Simulation summary

compound & symmetry & method & result \\
\hline
Eu2SBr2 & R-3m & r²SCAN+rVV10 & hole mass (in the ab plane) 4.9 m_e \\
CoMoSeO6 & P21212 & r²SCAN+U+rVV10 & hole mass (along b) 2.6 m_e; hole mass (along a) 3.1 m_e; hole mass (along c) 12 m_e \\
CsLiTcI6 & P312 & r²SCAN+rVV10 & hole mass (in the ab plane) 3.1 m_e \\
C12H10B2N2O2 & P21/c & r²SCAN+rVV10 & hole mass (along b) 1.1 m_e; hole mass (at 7° from the normal to the bc plane) 2.9 m_e \\